Simulation summary

r2SCAN run on platinum dialuminide [Fm-3m, cubic], suspended (110)-oriented film, 1.46 nm in thickness,, 7 atomic layers thick, [001] transport direction, T = 300 K (remark: not checked against measurements) finished: ballistic conductance per width G/W at -0.2 eV relative to the Fermi level = 13.7 G₀/nm, ballistic conductance per width G/W at -0.1 eV relative to the Fermi level = 13.2 G₀/nm, ballistic conductance per width G/W at +0.1 eV relative to the Fermi level = 13.2 G₀/nm, ballistic conductance per width G/W at +0.2 eV relative to the Fermi level = 12.8 G₀/nm
rev-vdW-DF2 run on the reaction Ru(CH2CHCH2)2(cod)(g) + 3 HCHO(g) → Ru(s) + 7 C2H2(g) + 3 CO(g) + 7 H2(g), cod: 1,5-cyclooctadiene (remark: this method missed its lab check, putting depositions too far uphill) finished: ΔE_rxn (electronic) = 18.17 eV, thermodynamic driving force as ΔG of reaction at 200 °C, each gas at 1 bar = 6.74 eV, thermodynamic driving force as ΔG of reaction at 300 °C, each gas at 1 bar = 4.77 eV, thermodynamic driving force as ΔG of reaction at 400 °C, each gas at 1 bar = 2.79 eV
r²SCAN on r²SCAN+rVV10 geometries run on clean (001) face of TiSi2 in the C54 structure, O atom (bonded to Si and Ti of the surface) of reacted Co(CO)3(NO) (split into C3CoO3 (on Si and Ti), N (on Si and Ti) and O (on Si and Ti)), adsorbed at an areal density of 0.64/nm² (remark: the thin slab distorts; the surface is metastable, as it has a lower form; other products may be lower) finished: net Bader charge of the oxygen atom in the ground state = -1.40 e, Bader charge of O with the core hole (hole charge included) = -0.89 e, Bader electrons gained by the adsorbate upon core-hole creation (overestimates the charge transfer) = 0.54
r²SCAN molecular dynamics run on clean Si(100)-p(2×2) buckled-dimer surface after addition of 6.8 HBr per nm², recoil ejection of Br from the surface, kick along the outward normal to the Br atom, which has 1 Br-Si bond to the surface and is outermost, 1.18 nm² cell at 0 K, one trajectory after a recoil of 4.076 eV, the departing fragment being the kicked atoms with any ligands that hung on them, less any that have broken away (remark: may be off, as the trajectory didn't conserve energy well) finished: m_sph of the departing fragment at t = 583.79 fs = 0.08 Bohr magnetons, m_sph of the departing fragment at t = 823.59 fs = 0.08 Bohr magnetons
HSE06 run on ordered Hf0.5Zr0.5O2 [Pc, monoclinic], pair made of a silicon-for-hafnium substitution and the oxygen self-interstitial (Si_{Hf}–O_{i}), polar orthorhombic phase, Hf and Zr in alternate (001) planes, charge +1, spin 1/2, about C1 symmetry, nucleus: Zr with 7 O at 2.03 to 2.31 Å, 2.91 Å from the atom with the most spin (remark: this charge is never the stable one) finished: quadrupolar coupling constant of ⁹¹Zr = -45.5 MHz, asymmetry of the EFG tensor = 0.34, Voronoi atomic spin population ρ = 0.001 electrons, p contribution to the site's PAW-sphere spin magnetisation = 0.001 electrons
TASK run on O vacancy with added 2 H near the interface of SiO2 on Si(001) (model 3), within non-crystalline SiO2, 5.6 Å from interface no. 1 (remark: one site in one model; one charge is only metastable; the passivant doesn't stay bonded at the defect; includes a wider rearrangement of the stack; its rebonding leaves an atom further out short of a bond; the defect moves or rebonds away from this site; its depth differs with its charge; the same calculation in HSE06 missed its lab check) finished: energy of the +3/+2 charge transition level above the valence-band maximum of silicon = -4.10 eV
DD-r²SCAN run on baddeleyite-type hafnia, pair made of a nitrogen-for-oxygen substitution and a nitrogen-for-oxygen substitution (N_{O}–N_{O}), at O sites with 3 Hf neighbors (average 2.08 Å) and 3 Hf neighbors (average 2.08 Å), spin moment 1 μB in the +3 charge state and 2 μB in the +2 charge state, with the +2 charge state in a metastable structure (remark: it has rearranged away from the named sites; the host also self-traps holes; such values missed their lab check) finished: vertical emission energy for recombination of a valence band hole with the defect in charge state +2 = 1.14 eV, vertical excitation energy from the VBM to the defect level, initial charge state +3 = 4.17 eV
binary-encounter-Bethe (BEB) theory on G0W0 levels//ωB97X-D3(BJ) run on gaseous In(PH3), name: (phosphine)indium (remark: not checked against measurements) finished: electron-impact total ionization cross section (TICS) at 8 eV = 1.55 Å², electron-impact total ionization cross section (TICS) at 10 eV = 2.51 Å², electron-impact total ionization cross section (TICS) at 12 eV = 3.49 Å², electron-impact total ionization cross section (TICS) at 15 eV = 4.96 Å², electron-impact total ionization cross section (TICS) at 20 eV = 7.15 Å², electron-impact total ionization cross section (TICS) at 30 eV = 9.65 Å²
harmonic transition-state theory on optB88-vdW//rev-vdW-DF2 run on the reaction Ta(N(CH3)2)4(NH3)* → Ta(N(CH3)2)4(NH2)* + H* on N-terminated ε-TaN(10-11) (remark: the same calculation in rev-vdW-DF2 missed its lab check on barriers) finished: lg(k_fwd/s⁻¹) at 200 °C = 9.4, lg(k_fwd/s⁻¹) at 300 °C = 10.1, lg(k_fwd/s⁻¹) at 400 °C = 10.5, log10 of the reverse reaction rate per site in s⁻¹ at unit coverages and 300 °C = -6.0
r2SCAN run on Ho-doped tetragonal (P42/nmc) ZrO2 with Ho on 18.8% of cation sites and compensating vacancies on 4.69% of O sites, zero stress, one Zr26Ho6O61 special quasirandom structure (SQS) (remark: the same calculation in r2SCAN+rVV10 missed its lab check; the polar phase is strongly distorted; a more distorted form of the stress-free polar phase is lower; the tetragonal cell has distorted in this method; nearer to cubic than to tetragonal) finished: ΔE relative to the polar Pca2_1 phase = -65.7 meV per formula unit
rev-vdW-DF2//r²SCAN+rVV10 run on O2/Ge(111)-(2×2) adatom/rest-atom reconstruction (bare), coverage 0.60 per nm², reacted: 2 of its O on 1 Ge, inserted into a surface bond, and in the surface 1 Ge-Ge bond opened (remark: the same calculation in r2SCAN+rVV10 missed its lab check; other products may be lower) finished: reactive chemisorption energy, gas-phase reference (negative = exothermic) = -2.06 eV
rev-vdW-DF2//r²SCAN+rVV10 run on AlN(0001) (0.75 ML OH and 0.25 ML H2O filling the Al top sites) + 8.0 HF adsorbed per nm², removal of one surface atom as NH3(g), 1.00 nm² supercell (remark: not checked against measurements; a rebuilt layer, which a real surface needn't reach; an upper bound; the polar slab has an unscreened field; the starting surface has a lower form) finished: lowest removal energy found among the sites, with any ligands supplied by the surface = 1.93 eV